DFT results

r²SCAN+rVV10 run on K3Ag4Te4 (space group Pbam) finished: elastic shear modulus = 9 GPa, E-modulus = 25 GPa
a hydrogen-like model (on r²SCAN's band mass) run on alpha-magnesium sesquicarbide, sodium at an interstitial site (Na_i) (remark: a hydrogen-like estimate) finished: donor level below the CBM = 0.08 eV, deepest defect level measured from the nearest band edge = 0.08 eV
RPBE run on tetragonal Hf3Si2 (space group P4/mbm) finished: hydrogen adsorption energy calculated with the RPBE functional = -1.075 eV
DFT-r2SCAN run on hexagonal Al72PdLa23 (space group P-6m2) finished: atomic volume = 22.1 Å3/atom
PBEsol+U+V (U and V by linear response) run on orthorhombic NiCu2TeO6 (space group I212121), element: Cu finished: PBEsol+U+V band gap = 1.78 eV
DFT-r2SCAN run on Zr6O (space group P2221), (201) surface finished: surface energy per unit area = 1.77 J m-2
DFT-PBEsol run on hexagonal yttrium disilicide, single tin impurity atom finished: solution energy of Sn = 1.04 eV, E_sol(Sn) at the solubility limit = 1.04 eV, misfit volume of Sn = 15.1 Å3
DFT-r2SCAN run on monoclinic PdNiSi2 (space group P21/m), nitrogen at an interstitial site (N_i) finished: N–host binding energy for a single guest atom = -0.86 eV, relaxation volume of one N interstitial = 9.1 Å3, M_tot(host cell + one N atom) − M_tot(host cell) = 0.00 Bohr magnetons